{"compound": "rhombohedral Au3AsSe3", "space_group": "R3c", "method": "r2SCAN+D4", "net spin moment [Bohr magnetons per atom]": 0.00}
{"compound": "hexagonal Tb3HO4", "space_group": "P-6m2", "method": "GGA-PBEsol", "remark": "4f moments left out", "net spin moment [Bohr magnetons per atom]": 0.00}